wurtzite aluminum nitride, sulfur-carbon pair (S_{N}–C_{N}), charge +1, spin 1/2, about Cs symmetry, nucleus: N with 4 Al at 1.87 to 1.90 Å, 3.07 Å from the atom with the most spin, mean of 2 alike by HSE06 => isotropic part of the nitrogen-14 hyperfine tensor 5.21 MHz, axial part b of the ¹⁴N hyperfine interaction (A∥ = a_iso + 2b) 2.32 MHz, ¹⁴N nuclear quadrupole coupling constant -0.14 MHz, quadrupolar asymmetry parameter η_Q 0.80, site spin magnetisation (Voronoi-cell integration) 0.041 electrons, s-projected spin magnetization within the atom's PAW sphere 0.002 electrons